First-principles data

With PBE+D3(BJ), we obtain for WMoS2Se2 [P-6m2] (+1.2% biaxial strain in the (0001) plane) a lattice constant a of 3.252 Å, a lattice constant c of 12.37 Å, a density of 7.356 g/cm³, a mean distance to the nearest neighbour of 2.477 Å, a shortest distance from Se to its first shell of neighbours of 2.529 Å and a longest distance from Se to its first shell of neighbours of 2.529 Å.

Calculations on TiNbN2 [P4/mmm] (+0.75% biaxial strain in the (001) plane) with PBE yield a strain normal to the (001) plane of -0.310 %.

Calculations on ZrTiN2 [P4/mmm] (-1.6% biaxial strain in the (001) plane) with PBEsol yield a lattice constant a of 3.070 Å, a lattice constant c of 4.426 Å, a density of 6.653 g/cm³, a mean distance to the nearest neighbour of 2.171 Å, a shortest distance from Zr to its first shell of neighbours of 2.171 Å and a longest distance from Zr to its first shell of neighbours of 2.213 Å.

With PBEsol, we obtain for CuZrWO6 [P42nm] (+2% biaxial strain in the (110) plane) a lattice constant a of 4.773 Å, a lattice constant c of 9.290 Å, a density of 6.823 g/cm³, a mean distance to the nearest neighbour of 1.951 Å, a shortest distance from O to its first shell of neighbours of 1.900 Å and a longest distance from O to its first shell of neighbours of 2.222 Å.

With r2SCAN, we obtain for Li3PS4 [Pmn21] a hole mass (harmonic mean over directions) of 1.424 m_e.

With PBE, we obtain for delafossite LaCuO2 [R-3m] (+1.5% biaxial strain in the (0001) plane, other dimensions held) a mean distance to the nearest neighbour of 1.988 Å, a shortest distance from O to its first shell of neighbours of 1.823 Å and a longest distance from O to its first shell of neighbours of 1.823 Å.

Calculations on CaLa3As3S [P-6m2] with PBEsol yield a lowest optical phonon at the zone centre (negative if imaginary) of -35.76 cm⁻¹.

With PBEsol, we obtain for MnFeNi6 [P4/mmm] (-1.5% biaxial strain in the (110) plane) a density of states within about 0.4 eV of the Fermi level of 0.905 states/eV per atom, a spin polarisation near the Fermi level of -17.19 %, a largest spin moment on one atom of 3.118 μB, an energy relative to the unstrained cell of 6.876 meV/atom and a mean in-plane stress, positive in tension of -6.639 GPa.

With GFN1-xTB (tight binding), we obtain for Mo4SSe7 [P3m1] (-3.6% biaxial strain in the (0001) plane) (remark: doubtful: it relaxed to a cell whose proportions differ from the given one's by over 8%) a volume of 18.7 Å³/atom.

Calculations on FePdAs2Se2 [P21] (at 7.5 GPa) with PBEsol yield a longest distance from Fe to its first shell of neighbours of 2.348 Å and a change in volume of -4.812 %.

Calculations on PbAl2S4 [Cccm] (+1% biaxial strain in the (001) plane) with PBEsol yield a lattice constant a of 5.976 Å, a lattice constant b of 10.39 Å, a lattice constant c of 10.27 Å, a density of 4.054 g/cm³, a mean distance to the nearest neighbour of 2.375 Å and a shortest distance from Al to its first shell of neighbours of 2.257 Å. Measurements on unstrained PbAl2S4 (tetragonal) find a density of 4.08 g/cm³ (X-ray density).

With MACE-MPA-0 (machine-learned potential), we obtain for CdIn4As4O [R3m] a volume of 27.1 Å³/atom.